## gaseous MoO2Cl2, name: dichlorodioxomolybdenum
binary-encounter-Bethe (BEB) theory on G0W0 levels//ωB97X-D3(BJ) results
remark: not checked against measurements
total electron-impact ionization cross section at the peak: 13.3 Å²
incident electron energy at maximum ionization cross section: 82 eV

## gaseous SiF(OMe)3, name: fluorotrimethoxysilane
binary-encounter-Bethe (BEB) theory on Hartree-Fock orbitals with an ωB97M-V threshold results
remark: this method missed its lab check
total electron-impact ionization cross section at the peak: 15.5 Å²

## gaseous Al(C5Me5)Me2, name: dimethyl(pentamethylcyclopentadienyl)aluminium
binary-encounter-Bethe (BEB) theory on G0W0 levels//ωB97X-D3(BJ) results
remark: this method missed its lab check
total electron-impact ionization cross section at the peak: 37.0 Å²

## gaseous InMeBr, name: bromo(methyl)indium
binary-encounter-Bethe (BEB) theory on Hartree-Fock orbitals with an ωB97M-V threshold results
remark: this method missed its lab check
total electron-impact ionization cross section at the peak: 11.4 Å²

## gaseous TaF5(py), name: pentafluoro(pyridine)tantalum
binary-encounter-Bethe (BEB) theory on G0W0 levels//ωB97X-D3(BJ) results
remark: not checked against measurements
total electron-impact ionization cross section at the peak: 21.6 Å²
incident electron energy at maximum ionization cross section: 96 eV

## gaseous Pd(NH2)(hfac), name: amido(hexafluoroacetylacetonato)palladium
binary-encounter-Bethe (BEB) theory on Hartree-Fock orbitals with an ωB97M-V threshold results
remark: not checked against measurements
total electron-impact ionization cross section at the peak: 21.8 Å²
incident electron energy at maximum ionization cross section: 106 eV

## gaseous ScH, name: scandium monohydride
binary-encounter-Bethe (BEB) theory on G0W0 levels//ωB97X-D3(BJ) results
remark: not checked against measurements; a ground state's spin is unsure; spin-contaminated
total electron-impact ionization cross section at the peak: 6.16 Å²
incident electron energy at maximum ionization cross section: 50 eV

## gaseous SbOBr, name: bromooxoantimony
binary-encounter-Bethe (BEB) theory on Hartree-Fock orbitals with an ωB97M-V threshold results
remark: this method missed its lab check
total electron-impact ionization cross section at the peak: 9.24 Å²

## gaseous AlCl(OSiH3), name: chloro(siloxo)aluminium
binary-encounter-Bethe (BEB) theory on G0W0 levels//ωB97X-D3(BJ) results
remark: this method missed its lab check
total electron-impact ionization cross section at the peak: 12.1 Å²

## gaseous Cp, name: cyclopentadienyl radical
binary-encounter-Bethe (BEB) theory on G0W0 levels//ωB97X-D3(BJ) results
remark: this method missed its lab check
total electron-impact ionization cross section at the peak: 12.0 Å²

## gaseous GaEtCl, name: chloro(ethyl)gallium
binary-encounter-Bethe (BEB) theory on Hartree-Fock orbitals with an ωB97M-V threshold results
remark: this method missed its lab check
total electron-impact ionization cross section at the peak: 11.9 Å²

## gaseous ClF2, name: chlorine difluoride
binary-encounter-Bethe (BEB) theory on Hartree-Fock orbitals with an ωB97M-V threshold results
remark: this method missed its lab check
total electron-impact ionization cross section at the peak: 4.70 Å²

## gaseous GaCl2(NEt2), name: dichloro(diethylamido)gallium
binary-encounter-Bethe (BEB) theory on Hartree-Fock orbitals with an ωB97M-V threshold results
remark: this method missed its lab check
total electron-impact ionization cross section at the peak: 20.9 Å²

## gaseous Cu(nacnac)(CNMe), name: (N,N'-dimethyl-2,4-pentanediiminato)(methyl isocyanide)copper
binary-encounter-Bethe (BEB) theory on Hartree-Fock orbitals with an ωB97M-V threshold results
remark: not checked against measurements
total electron-impact ionization cross section at the peak: 30.0 Å²
incident electron energy at maximum ionization cross section: 84 eV

## gaseous In(vinyl)2, name: divinylindium
binary-encounter-Bethe (BEB) theory on G0W0 levels//ωB97X-D3(BJ) results
remark: this method missed its lab check
total electron-impact ionization cross section at the peak: 15.6 Å²

## gaseous ZrMeCl2, name: dichloro(methyl)zirconium
binary-encounter-Bethe (BEB) theory on G0W0 levels//ωB97X-D3(BJ) results
remark: not checked against measurements
total electron-impact ionization cross section at the peak: 15.2 Å²
incident electron energy at maximum ionization cross section: 68 eV